Relaxed structures from a DFT study of Rh on Pd's site at the 1/2⟨110⟩ edge dislocation in Pd (Fm-3m)

They can include metastable forms and reference structures, such as a clean host or a free molecule. Learned potentials proposed many of the starting structures, and made any amorphous part.

The defect in the dipole's cell (Pd743Rh), relaxed in PBEsol with the first 502 atoms held:
744
Lattice="42.7653 0 0 0.0709 26.8455 2.3746 0 0 9.4982" pbc="T T T"
Pd 19.952 1.072 0.744
Pd 17.099 1.223 0.717
Pd 2.759 1.301 0.702
Pd 5.615 1.403 0.681
Pd 8.49 1.445 0.675
Pd 11.375 1.429 0.677
Pd 14.242 1.353 0.69
Pd 17.703 7.836 0.699
Pd 22.799 0.926 0.769
Pd 15.075 7.994 0.783
Pd 4.701 8.055 0.832
Pd 12.482 8.064 0.921
Pd 9.889 8.043 1.013
Pd 7.291 8.064 0.969
Pd 15.761 3.484 1.424
Pd 4.111 3.552 1.403
Pd 7.01 3.616 1.367
Pd 9.948 3.619 1.358
Pd 12.875 3.589 1.381
Pd 21.464 3.19 1.493
Pd 18.623 3.336 1.463
Pd 21.853 9.876 1.502
Pd 19.187 10.027 1.525
Pd 24.655 16.544 1.531
Pd 27.312 16.476 1.466
Pd 16.535 10.191 1.566
Pd 3.267 10.27 1.586
Pd 5.924 10.349 1.65
Pd 13.882 10.313 1.624
Pd 22.004 16.691 1.582
Pd 40.577 16.795 1.613
Pd 0.483 16.94 1.633
Pd 19.348 16.853 1.617
Pd 16.674 16.993 1.633
Pd 3.171 17.056 1.639
Pd 5.872 17.128 1.643
Pd 11.281 17.143 1.644
Pd 13.982 17.092 1.639
Pd 8.577 17.154 1.645
Pd 11.226 10.348 1.686
Pd 8.577 10.352 1.699
Pd 8.475 5.786 1.98
Pd 11.438 5.781 2
Pd 14.426 5.729 2.107
Pd 5.493 5.775 2.059
Pd 28.671 18.769 2.139
Pd 31.27 18.771 2.126
Pd 20.17 5.457 2.229
Pd 17.334 5.599 2.187
Pd 2.546 5.68 2.16
Pd 33.861 18.747 2.239
Pd 22.97 5.331 2.259
Pd 23.247 12.076 2.317
Pd 20.579 12.222 2.337
Pd 26.081 18.765 2.265
Pd 4.317 26.004 2.342
Pd 12.827 26.043 2.337
Pd 7.152 26.075 2.332
Pd 9.99 26.089 2.332
Pd 17.918 12.384 2.362
Pd 1.894 12.47 2.375
Pd 15.253 12.525 2.39
Pd 4.564 12.58 2.404
Pd 7.238 12.622 2.434
Pd 9.909 12.623 2.443
Pd 12.581 12.602 2.422
Pd 36.459 18.837 2.372
Pd 23.479 18.884 2.389
Pd 20.831 19.043 2.447
Pd 39.099 18.989 2.442
Pd 4.473 19.346 2.444
Pd 15.414 19.299 2.449
Pd 7.209 19.397 2.438
Pd 9.945 19.406 2.438
Pd 12.681 19.374 2.441
Pd 27.077 25.413 2.45
Pd 24.215 25.512 2.43
Pd 21.361 25.654 2.402
Pd 41.402 25.748 2.385
Pd 18.509 25.806 2.376
Pd 1.48 25.888 2.362
Pd 15.665 25.943 2.352
Pd 41.786 19.131 2.461
Pd 18.136 19.185 2.457
Pd 1.74 19.254 2.455
Pd 9.933 1.444 3.05
Pd 21.734 7.62 3.048
Pd 21.376 0.997 3.132
Pd 18.526 1.148 3.105
Pd 1.333 1.235 3.09
Pd 15.671 1.293 3.078
Pd 4.186 1.359 3.065
Pd 7.05 1.432 3.051
Pd 12.811 1.399 3.056
Pd 19.036 7.759 3.056
Pd 16.382 7.917 3.107
Pd 3.401 8 3.143
Pd 24.613 14.282 3.111
Pd 21.947 14.417 3.14
Pd 24.219 0.863 3.154
Pd 13.777 8.047 3.224
Pd 19.286 14.579 3.166
Pd 0.533 14.671 3.181
Pd 16.62 14.729 3.186
Pd 3.207 14.797 3.197
Pd 13.942 14.833 3.203
Pd 5.89 14.87 3.212
Pd 8.575 14.893 3.223
Pd 11.259 14.882 3.219
Pd 3.027 21.535 3.233
Pd 16.91 21.475 3.249
Pd 5.805 21.612 3.218
Pd 8.577 21.646 3.212
Pd 11.348 21.633 3.215
Pd 14.124 21.575 3.226
Pd 5.997 8.076 3.279
Pd 22.554 21.204 3.323
Pd 37.345 21.156 3.336
Pd 19.713 21.346 3.279
Pd 40.196 21.293 3.289
Pd 0.238 21.423 3.258
Pd 8.589 8.047 3.383
Pd 11.187 8.053 3.356
Pd 25.473 21.079 3.41
Pd 34.409 21.052 3.43
Pd 28.462 21.038 3.511
Pd 31.424 21.034 3.52
Pd 8.476 3.621 3.733
Pd 11.417 3.611 3.74
Pd 17.194 3.412 3.819
Pd 2.674 3.493 3.799
Pd 14.322 3.546 3.776
Pd 5.555 3.595 3.758
Pd 22.878 3.124 3.88
Pd 20.046 3.261 3.853
Pd 23.193 9.812 3.871
Pd 20.518 9.949 3.886
Pd 17.86 10.109 3.918
Pd 1.941 10.2 3.935
Pd 25.983 16.498 3.874
Pd 23.329 16.611 3.933
Pd 4.595 10.321 3.991
Pd 12.553 10.34 4.032
Pd 15.209 10.262 3.968
Pd 20.678 16.774 3.976
Pd 18.014 16.927 4.001
Pd 41.91 16.87 4
Pd 1.825 17.003 4.012
Pd 15.33 17.049 4.011
Pd 4.52 17.098 4.015
Pd 7.224 17.146 4.019
Pd 12.632 17.124 4.016
Pd 9.929 17.153 4.02
Pd 21.264 23.466 4.046
Pd 18.42 23.614 4.015
Pd 41.49 23.557 4.024
Pd 1.553 23.69 3.998
Pd 15.594 23.741 3.99
Pd 4.367 23.796 3.978
Pd 12.782 23.831 3.973
Pd 7.174 23.86 3.968
Pd 9.977 23.872 3.967
Pd 9.901 10.349 4.076
Pd 7.252 10.355 4.055
Pd 27.017 23.224 4.127
Pd 29.948 23.201 4.147
Pd 32.884 23.208 4.133
Pd 24.128 23.321 4.086
Pd 35.778 23.281 4.095
Pd 38.644 23.414 4.054
Pd 6.989 5.788 4.382
Pd 9.954 5.783 4.352
Pd 12.933 5.767 4.423
Pd 4.006 5.738 4.491
Pd 15.892 5.67 4.529
Pd 29.97 18.778 4.488
Pd 32.567 18.753 4.546
Pd 21.572 5.391 4.62
Pd 18.758 5.527 4.585
Pd 27.376 18.756 4.569
Pd 21.912 12.145 4.7
Pd 19.249 12.303 4.723
Pd 24.784 18.811 4.709
Pd 35.158 18.776 4.685
Pd 42.824 25.82 4.747
Pd 17.086 25.878 4.738
Pd 2.899 25.951 4.726
Pd 5.735 26.046 4.71
Pd 14.246 25.999 4.718
Pd 8.571 26.089 4.706
Pd 11.409 26.073 4.708
Pd 3.228 12.533 4.763
Pd 16.587 12.46 4.75
Pd 5.901 12.609 4.794
Pd 8.574 12.625 4.817
Pd 11.244 12.617 4.81
Pd 13.917 12.572 4.78
Pd 37.772 18.913 4.79
Pd 22.162 18.965 4.8
Pd 19.489 19.117 4.83
Pd 40.437 19.062 4.831
Pd 0.378 19.195 4.834
Pd 16.778 19.246 4.829
Pd 3.105 19.305 4.824
Pd 14.048 19.342 4.819
Pd 5.841 19.377 4.815
Pd 8.577 19.406 4.812
Pd 11.313 19.395 4.813
Pd 25.645 25.455 4.817
Pd 22.787 25.58 4.791
Pd 19.934 25.73 4.764
Pd 5.615 1.403 5.43
Pd 8.49 1.445 5.424
Pd 11.375 1.429 5.426
Pd 14.242 1.353 5.44
Pd 20.381 7.686 5.423
Pd 17.703 7.836 5.448
Pd 22.799 0.926 5.518
Pd 19.952 1.072 5.493
Pd 17.099 1.223 5.466
Pd 2.759 1.301 5.452
Pd 15.075 7.994 5.532
Pd 23.279 14.343 5.501
Pd 20.617 14.498 5.528
Pd 4.701 8.055 5.581
Pd 1.869 14.739 5.564
Pd 17.954 14.658 5.551
Pd 4.548 14.841 5.579
Pd 15.282 14.788 5.569
Pd 7.233 14.886 5.593
Pd 9.917 14.891 5.597
Pd 12.601 14.864 5.586
Pd 18.308 21.413 5.638
Pd 41.603 21.359 5.647
Pd 1.634 21.482 5.619
Pd 15.515 21.529 5.611
Pd 4.417 21.579 5.599
Pd 7.191 21.635 5.588
Pd 9.963 21.645 5.587
Pd 12.735 21.609 5.594
Pd 7.291 8.064 5.718
Pd 12.482 8.064 5.67
Pd 24 21.135 5.733
Pd 35.89 21.095 5.75
Pd 38.778 21.224 5.683
Pd 21.126 21.276 5.673
Pd 9.889 8.043 5.763
Pd 26.969 21.048 5.843
Pd 29.944 21.037 5.902
Pd 32.912 21.034 5.86
Pd 7.01 3.616 6.116
Pd 9.948 3.619 6.107
Pd 12.875 3.589 6.13
Pd 21.464 3.19 6.242
Pd 18.623 3.336 6.212
Pd 15.761 3.484 6.173
Pd 4.111 3.552 6.153
Pd 27.312 16.476 6.215
Pd 21.853 9.876 6.251
Pd 19.187 10.027 6.274
Pd 16.535 10.191 6.316
Pd 3.267 10.27 6.336
Pd 24.655 16.544 6.28
Pd 22.004 16.691 6.331
Pd 5.771 23.834 6.346
Pd 8.575 23.873 6.341
Pd 11.379 23.858 6.343
Pd 5.924 10.349 6.399
Pd 11.226 10.348 6.435
Pd 13.882 10.313 6.373
Pd 8.577 10.352 6.448
Pd 40.577 16.795 6.362
Pd 0.483 16.94 6.382
Pd 19.348 16.853 6.366
Pd 16.674 16.993 6.382
Pd 3.171 17.056 6.388
Pd 5.872 17.128 6.392
Pd 11.281 17.143 6.393
Pd 13.982 17.092 6.388
Pd 8.577 17.154 6.395
Pd 37.213 23.344 6.448
Pd 22.693 23.391 6.439
Pd 19.839 23.541 6.404
Pd 40.069 23.486 6.413
Pd 0.141 23.626 6.385
Pd 2.961 23.748 6.362
Pd 17.005 23.681 6.376
Pd 14.187 23.792 6.355
Pd 28.478 23.206 6.516
Pd 31.42 23.2 6.519
Pd 34.336 23.234 6.49
Pd 25.568 23.262 6.482
Pd 8.475 5.786 6.729
Pd 11.438 5.781 6.749
Pd 5.493 5.775 6.808
Pd 17.334 5.599 6.937
Pd 2.546 5.68 6.909
Pd 14.426 5.729 6.856
Pd 28.671 18.769 6.888
Pd 31.27 18.771 6.875
Pd 22.97 5.331 7.008
Pd 20.17 5.457 6.978
Pd 33.861 18.747 6.988
Pd 26.081 18.765 7.015
Pd 23.247 12.076 7.066
Pd 20.579 12.222 7.086
Pd 17.918 12.384 7.111
Pd 1.894 12.47 7.124
Pd 15.253 12.525 7.139
Pd 36.459 18.837 7.121
Pd 23.479 18.884 7.138
Pd 41.402 25.748 7.134
Pd 18.509 25.806 7.125
Pd 1.48 25.888 7.111
Pd 15.665 25.943 7.102
Pd 4.317 26.004 7.091
Pd 12.827 26.043 7.086
Pd 7.152 26.075 7.082
Pd 9.99 26.089 7.081
Pd 4.564 12.58 7.153
Pd 7.238 12.622 7.183
Pd 9.909 12.623 7.192
Pd 12.581 12.602 7.171
Pd 20.831 19.043 7.196
Pd 39.099 18.989 7.191
Pd 41.786 19.131 7.21
Pd 18.136 19.185 7.206
Pd 1.74 19.254 7.204
Pd 4.473 19.346 7.193
Pd 15.414 19.299 7.198
Pd 7.209 19.397 7.187
Pd 9.945 19.406 7.187
Pd 12.681 19.374 7.19
Pd 27.077 25.413 7.199
Pd 24.215 25.512 7.179
Pd 21.361 25.654 7.152
Pd 1.333 1.235 7.839
Pd 15.671 1.293 7.827
Pd 4.186 1.359 7.814
Pd 7.05 1.432 7.799
Pd 9.933 1.444 7.799
Pd 12.811 1.399 7.805
Pd 21.734 7.62 7.797
Pd 19.036 7.759 7.804
Pd 24.219 0.863 7.903
Pd 21.376 0.997 7.88
Pd 18.526 1.148 7.854
Pd 16.382 7.917 7.856
Pd 3.401 8 7.892
Pd 24.613 14.282 7.861
Pd 21.947 14.417 7.889
Pd 19.286 14.579 7.915
Pd 0.533 14.671 7.93
Pd 16.62 14.729 7.935
Pd 3.207 14.797 7.946
Pd 13.777 8.047 7.973
Pd 5.997 8.076 8.028
Pd 13.942 14.833 7.953
Pd 5.89 14.87 7.961
Pd 8.575 14.893 7.972
Pd 11.259 14.883 7.968
Pd 19.713 21.346 8.029
Pd 40.196 21.293 8.038
Pd 0.238 21.423 8.007
Pd 3.027 21.535 7.982
Pd 16.91 21.475 7.998
Pd 5.805 21.612 7.967
Pd 8.577 21.646 7.961
Pd 11.348 21.633 7.964
Pd 14.124 21.575 7.975
Pd 8.589 8.047 8.132
Pd 11.187 8.053 8.105
Pd 22.554 21.204 8.073
Pd 37.345 21.156 8.085
Pd 25.473 21.079 8.159
Pd 34.409 21.052 8.179
Pd 28.462 21.038 8.261
Pd 31.423 21.034 8.269
Pd 2.674 3.493 8.548
Pd 14.322 3.546 8.525
Pd 5.555 3.595 8.507
Pd 8.476 3.621 8.482
Pd 11.417 3.611 8.489
Pd 22.878 3.124 8.629
Pd 20.046 3.261 8.602
Pd 17.194 3.412 8.568
Pd 23.193 9.812 8.62
Pd 20.518 9.949 8.635
Pd 25.983 16.498 8.622
Pd 17.86 10.109 8.667
Pd 1.941 10.2 8.684
Pd 4.595 10.321 8.74
Pd 15.209 10.262 8.717
Pd 23.329 16.611 8.682
Pd 20.678 16.774 8.725
Pd 18.014 16.927 8.75
Pd 41.91 16.87 8.749
Pd 1.553 23.69 8.748
Pd 15.594 23.741 8.739
Pd 4.367 23.796 8.727
Pd 12.782 23.831 8.722
Pd 7.174 23.86 8.717
Pd 9.977 23.872 8.716
Pd 9.901 10.349 8.825
Pd 12.553 10.34 8.781
Pd 7.252 10.355 8.804
Pd 1.825 17.003 8.761
Pd 15.33 17.049 8.76
Pd 4.52 17.098 8.764
Pd 7.224 17.146 8.768
Pd 12.632 17.124 8.765
Pd 9.929 17.153 8.769
Pd 24.128 23.321 8.835
Pd 35.778 23.281 8.844
Pd 38.644 23.414 8.804
Pd 21.264 23.466 8.795
Pd 18.42 23.614 8.764
Pd 41.49 23.557 8.773
Pd 27.017 23.224 8.877
Pd 29.948 23.201 8.896
Pd 32.884 23.208 8.882
Pd 6.989 5.788 9.131
Pd 9.954 5.783 9.101
Pd 4.006 5.738 9.24
Pd 12.933 5.767 9.172
Pd 29.97 18.778 9.237
Pd 18.758 5.527 9.334
Pd 15.892 5.67 9.278
Pd 27.376 18.756 9.318
Pd 32.567 18.753 9.295
Pd 21.572 5.391 9.368
Pd 21.912 12.145 9.449
Pd 35.158 18.776 9.434
Pd 19.249 12.303 9.472
Pd 3.228 12.533 9.512
Pd 16.587 12.46 9.499
Pd 5.901 12.609 9.543
Pd 13.917 12.572 9.529
Pd 24.784 18.811 9.458
Pd 37.772 18.913 9.539
Pd 22.162 18.965 9.549
Pd 22.787 25.58 9.54
Pd 19.934 25.73 9.513
Pd 42.824 25.82 9.496
Pd 17.086 25.878 9.487
Pd 2.899 25.951 9.474
Pd 5.735 26.046 9.459
Pd 14.246 25.999 9.467
Pd 8.571 26.089 9.455
Pd 11.409 26.073 9.457
Pd 8.574 12.625 9.566
Pd 11.244 12.617 9.559
Pd 19.489 19.117 9.579
Pd 40.437 19.062 9.58
Pd 0.378 19.195 9.583
Pd 16.778 19.246 9.578
Pd 3.105 19.305 9.573
Pd 14.048 19.342 9.568
Pd 5.841 19.377 9.564
Pd 8.577 19.406 9.561
Pd 11.313 19.395 9.562
Pd 25.645 25.455 9.565
Pd 20.381 7.686 10.172
Pd 23.279 14.343 10.25
Pd 20.617 14.498 10.277
Pd 1.869 14.739 10.313
Pd 17.954 14.658 10.3
Pd 4.548 14.841 10.328
Pd 15.282 14.788 10.318
Pd 7.233 14.886 10.342
Pd 9.917 14.891 10.346
Pd 12.601 14.864 10.335
Pd 4.417 21.579 10.348
Pd 7.191 21.635 10.337
Pd 9.963 21.645 10.336
Pd 12.735 21.609 10.343
Pd 38.778 21.224 10.432
Pd 21.126 21.276 10.422
Pd 18.308 21.413 10.386
Pd 41.603 21.359 10.396
Pd 1.634 21.482 10.368
Pd 15.515 21.529 10.36
Pd 24 21.135 10.482
Pd 35.89 21.095 10.499
Pd 26.969 21.048 10.592
Pd 32.912 21.034 10.609
Pd 29.944 21.037 10.651
Pd 0.141 23.626 11.134
Pd 2.961 23.748 11.111
Pd 17.005 23.681 11.125
Pd 5.771 23.834 11.095
Pd 14.187 23.792 11.104
Pd 8.575 23.873 11.09
Pd 11.379 23.858 11.092
Pd 34.336 23.234 11.239
Pd 25.568 23.262 11.231
Pd 37.213 23.344 11.197
Pd 22.693 23.391 11.188
Pd 19.839 23.541 11.153
Pd 40.069 23.486 11.162
Pd 28.478 23.206 11.265
Pd 31.42 23.2 11.267
Pd 42.673 1.164 0.729
Pd 28.565 7.422 0.691
Pd 31.305 7.416 0.691
Pd 34.033 7.449 0.688
Pd 25.827 7.469 0.686
Pd 36.76 7.526 0.679
Pd 23.095 7.56 0.677
Pd 2.09 7.926 0.721
Pd 28.477 0.742 0.797
Pd 31.314 0.733 0.796
Pd 25.639 0.81 0.789
Pd 34.15 0.783 0.79
Pd 36.985 0.884 0.774
Pd 39.826 1.018 0.753
Pd 1.243 3.424 1.444
Pd 29.906 2.947 1.538
Pd 27.101 2.982 1.533
Pd 32.708 2.966 1.529
Pd 35.514 3.035 1.518
Pd 24.289 3.066 1.517
Pd 38.329 3.145 1.503
Pd 41.159 3.281 1.476
Pd 27.238 9.69 1.486
Pd 29.943 9.666 1.483
Pd 32.647 9.677 1.489
Pd 35.349 9.73 1.493
Pd 24.539 9.759 1.493
Pd 38.043 9.831 1.492
Pd 40.72 9.967 1.505
Pd 0.615 10.121 1.537
Pd 35.27 16.509 1.519
Pd 37.922 16.638 1.573
Pd 39.64 5.413 2.243
Pd 42.452 5.545 2.211
Pd 25.756 5.237 2.28
Pd 28.532 5.184 2.29
Pd 31.304 5.179 2.29
Pd 34.073 5.214 2.278
Pd 36.85 5.299 2.266
Pd 28.609 11.935 2.283
Pd 31.292 11.929 2.283
Pd 33.978 11.95 2.3
Pd 25.926 11.977 2.299
Pd 36.661 12.036 2.309
Pd 39.333 12.166 2.324
Pd 41.996 12.32 2.348
Pd 35.701 25.474 2.435
Pd 38.554 25.602 2.409
Pd 29.957 25.374 2.453
Pd 32.839 25.394 2.451
Pd 38.13 7.58 3.048
Pd 40.847 7.706 3.043
Pd 38.404 0.949 3.139
Pd 41.248 1.091 3.115
Pd 27.195 7.441 3.064
Pd 29.932 7.415 3.066
Pd 32.673 7.428 3.077
Pd 24.46 7.509 3.056
Pd 35.393 7.482 3.071
Pd 0.766 7.849 3.065
Pd 27.286 14.213 3.079
Pd 29.957 14.196 3.061
Pd 32.629 14.198 3.074
Pd 35.302 14.247 3.104
Pd 37.971 14.366 3.132
Pd 29.896 0.731 3.172
Pd 27.058 0.769 3.168
Pd 32.732 0.753 3.168
Pd 35.567 0.83 3.157
Pd 40.634 14.519 3.158
Pd 42.581 3.352 3.836
Pd 28.639 16.471 3.814
Pd 31.288 16.467 3.807
Pd 25.696 3.018 3.9
Pd 28.505 2.958 3.91
Pd 31.311 2.957 3.911
Pd 34.11 2.997 3.901
Pd 36.915 3.092 3.888
Pd 39.741 3.211 3.864
Pd 25.887 9.719 3.864
Pd 28.589 9.674 3.859
Pd 31.291 9.67 3.857
Pd 33.999 9.683 3.872
Pd 36.7 9.777 3.864
Pd 39.385 9.897 3.871
Pd 42.053 10.043 3.893
Pd 33.941 16.475 3.861
Pd 36.597 16.565 3.923
Pd 39.249 16.717 3.97
Pd 24.364 5.279 4.645
Pd 38.243 5.353 4.63
Pd 41.042 5.478 4.602
Pd 1.108 5.613 4.564
Pd 27.145 5.205 4.661
Pd 29.919 5.176 4.666
Pd 32.696 5.206 4.666
Pd 35.452 5.265 4.654
Pd 29.95 11.928 4.655
Pd 32.636 11.933 4.663
Pd 24.585 12.019 4.683
Pd 27.267 11.95 4.665
Pd 35.32 11.985 4.677
Pd 37.998 12.096 4.69
Pd 40.665 12.242 4.71
Pd 0.562 12.397 4.736
Pd 28.514 25.386 4.827
Pd 31.4 25.377 4.828
Pd 34.272 25.427 4.82
Pd 37.128 25.535 4.797
Pd 39.979 25.674 4.771
Pd 28.569 7.422 5.44
Pd 31.314 7.416 5.439
Pd 25.826 7.469 5.435
Rh 34.033 7.45 5.437
Pd 36.752 7.526 5.428
Pd 23.095 7.56 5.426
Pd 39.486 7.64 5.418
Pd 42.195 7.776 5.423
Pd 28.622 14.2 5.441
Pd 31.293 14.193 5.438
Pd 28.476 0.742 5.545
Pd 31.314 0.735 5.545
Pd 25.639 0.81 5.537
Pd 34.15 0.785 5.539
Pd 36.985 0.886 5.523
Pd 39.826 1.018 5.501
Pd 42.673 1.164 5.477
Pd 2.091 7.926 5.47
Pd 25.949 14.239 5.47
Pd 33.966 14.214 5.463
Pd 36.638 14.298 5.493
Pd 39.303 14.44 5.519
Pd 41.965 14.596 5.545
Pd 38.331 3.144 6.25
Pd 41.16 3.28 6.225
Pd 1.243 3.424 6.193
Pd 27.239 9.69 6.235
Pd 29.943 9.665 6.232
Pd 32.653 9.664 6.232
Pd 35.343 9.716 6.235
Pd 24.539 9.759 6.242
Pd 38.041 9.83 6.241
Pd 29.963 16.47 6.176
Pd 32.613 16.464 6.203
Pd 29.904 2.946 6.285
Pd 27.1 2.981 6.281
Pd 32.708 2.968 6.281
Pd 35.514 3.037 6.269
Pd 24.289 3.066 6.266
Pd 40.72 9.967 6.254
Pd 0.615 10.122 6.287
Pd 35.27 16.508 6.268
Pd 37.922 16.638 6.322
Pd 25.755 5.236 7.029
Pd 28.53 5.183 7.039
Pd 31.298 5.175 7.04
Pd 34.074 5.228 7.021
Pd 36.855 5.295 7.016
Pd 39.642 5.412 6.991
Pd 42.452 5.545 6.959
Pd 28.61 11.934 7.033
Pd 31.296 11.921 7.031
Pd 25.926 11.977 7.048
Pd 33.978 11.952 7.045
Pd 36.657 12.029 7.057
Pd 39.331 12.165 7.073
Pd 41.996 12.319 7.097
Pd 29.957 25.375 7.202
Pd 32.839 25.395 7.2
Pd 35.701 25.475 7.184
Pd 38.553 25.603 7.158
Pd 27.195 7.44 7.812
Pd 29.932 7.413 7.814
Pd 32.673 7.427 7.8
Pd 24.46 7.509 7.805
Pd 35.394 7.481 7.795
Pd 38.13 7.578 7.796
Pd 40.847 7.705 7.791
Pd 0.766 7.849 7.814
Pd 27.286 14.213 7.828
Pd 29.958 14.195 7.809
Pd 32.628 14.197 7.822
Pd 29.895 0.73 7.92
Pd 27.057 0.769 7.918
Pd 32.732 0.753 7.918
Pd 35.567 0.829 7.907
Pd 38.406 0.948 7.887
Pd 41.249 1.09 7.865
Pd 35.303 14.246 7.853
Pd 37.971 14.365 7.881
Pd 40.634 14.518 7.907
Pd 25.696 3.018 8.65
Pd 34.11 2.999 8.646
Pd 36.922 3.085 8.635
Pd 39.743 3.211 8.614
Pd 42.581 3.352 8.585
Pd 25.888 9.718 8.613
Pd 28.591 9.673 8.608
Pd 31.296 9.665 8.608
Pd 33.999 9.699 8.615
Pd 36.696 9.773 8.615
Pd 39.383 9.896 8.62
Pd 42.052 10.043 8.642
Pd 28.639 16.47 8.563
Pd 31.288 16.467 8.556
Pd 33.941 16.475 8.609
Pd 31.305 2.949 8.658
Pd 28.503 2.957 8.66
Pd 36.597 16.565 8.672
Pd 39.249 16.717 8.719
Pd 1.108 5.613 9.313
Pd 27.144 5.204 9.41
Pd 29.917 5.174 9.416
Pd 32.687 5.191 9.407
Pd 24.364 5.279 9.394
Pd 35.462 5.251 9.396
Pd 38.244 5.352 9.38
Pd 41.043 5.477 9.351
Pd 27.268 11.95 9.414
Pd 29.952 11.927 9.404
Pd 32.636 11.936 9.414
Pd 24.586 12.019 9.432
Pd 35.32 11.988 9.428
Pd 37.997 12.096 9.439
Pd 40.664 12.241 9.458
Pd 0.562 12.397 9.485
Pd 37.128 25.535 9.546
Pd 39.979 25.674 9.52
Pd 28.515 25.386 9.577
Pd 31.4 25.378 9.576
Pd 34.272 25.427 9.568
Pd 39.49 7.64 10.167
Pd 42.194 7.776 10.173
Pd 25.95 14.238 10.218
Pd 28.623 14.2 10.19
Pd 31.293 14.195 10.187
Pd 33.965 14.216 10.212
Pd 36.638 14.3 10.242
Pd 39.303 14.441 10.268
Pd 41.965 14.596 10.294
Pd 29.963 16.471 10.925
Pd 32.613 16.465 10.953
